DFT results

| formula | space group | system | functional | result |
|---|---|---|---|---|
| ZnIn2I4 | P21 | - | r²SCAN | ΔH_f -0.60 eV/atom |
| ScNiAl5 | P4/mmm | - | r²SCAN | electrical resistivity due to phonon scattering at room temperature in the direction of highest conductivity, calculated with r²SCAN 7.76 μΩ·cm; resistivity anisotropy ρ_max/ρ_min (r2SCAN) 2.47; phonon-limited electrical resistivity at 77 K from the Ziman formula 0.82 μΩ·cm; temperature coefficient of the phonon-limited resistivity at room temperature in r2SCAN 0.40 % per K; Drude momentum relaxation time at room temperature calculated with r²SCAN 19.8 fs; r2SCAN plasma frequency 5.06 eV |
| KBaP | F-43m | - | r2SCAN+rVV10 | ρ 3.14 g/cm³; crystal binding energy relative to isolated atoms 3.11 eV/atom |
| YGeS | P4/nmm | wavelength: 633, thickness: 10 | r2SCAN, from the optical spectrum | ħω_p (Drude) 5.59 eV |
| CdGeP2S6 | R3 | - | r²SCAN | ε_∞ 6.84 |
| Mo2Ga2C | P63/mmc | - | r2SCAN, for the best-conducting or the mean polarisation | lowest plasmon energy ħω_p (highest-conductivity or averaged polarization) 19.10 eV |
| Tc4MnFeGe2 | P4/mmm | - | r²SCAN | ρ 9.99 g/cm³; crystal binding energy relative to isolated atoms 5.25 eV/atom; total density of states (TDOS) at E_F 0.435 per eV per atom |
| K4CaBi2 | R-3m | - | HSE | calculated smallest direct gap 0.46 eV |